DFT results

Q: What does r2SCAN+U give for the titanium tantalum oxide TiTa2O6 in C2/m?
A: The shear modulus is 99.2 GPa, the Young's modulus is 261 GPa, the Poisson ratio is 0.32, the density is 8.10 g/cm³, the hydrostatic bulk modulus is 237 GPa and the universal anisotropy index is 1.4.

Q: What does r2SCAN shifted to the HSE06 gap give for CuBC4N4 (copper(I) tetracyanoborate) in P-43m?
A: The onset of direct absorption at 10 per μm is 4.99 eV, the direct absorption at 589 nm is 0.00 per μm and the efficiency of an ideal solar cell 0.5 μm thick by direct absorption is 0.0 %.

Task: estimate the DFT-r2SCAN result for the Mn-Ga compound MnGa in I4/mmm.
Answer: bulk modulus 77 GPa

Q: What does DFT-r2SCAN give for the La-Ru-Zn compound La5Ru3Zn2 in I213?
A: The shear modulus is 19.1 GPa, the Young's modulus is 52.7 GPa, the Poisson ratio is 0.38, the density is 7.83 g/cm³, the hydrostatic bulk modulus is 73.3 GPa and the universal anisotropy index is 0.40.

Task: estimate the r2SCAN+rVV10 result for the Ba-Ca-Bi compound Ba2Ca2Bi3 in C2/m.
Answer: gap slope with pressure 56.4 meV/GPa, calculated gap slope with log volume -1.49 eV, calculated least direct gap slope with log volume -1.69 eV and hydrostatic bulk modulus 26.5 GPa

Task: estimate the DFT-r2SCAN result for the La-Ni-Ag compound La4Ni2Ag3 in P2/m.
Answer: elastic constant (C44) 19.8 GPa, elastic constant (C55) 17.1 GPa, elastic constant (C66) 19.2 GPa, elastic constant (C15) 1.5 GPa, elastic constant (C25) -1.0 GPa and elastic constant (C35) -1.8 GPa

Q: What does DFT-r2SCAN give for the Fe-Co-Pt compound Fe6CoPt in R-3m?
A: The colour CIELAB (L*) is 80, the colour CIELAB (a*) is -1, the colour CIELAB (b*) is 2 and the colour CIELAB (C*) is 2.

Task: estimate the DFT-r2SCAN result for the vanadium iron arsenide VFeAs2 in Pmn21.
Answer: formation energy -0.35 eV per atom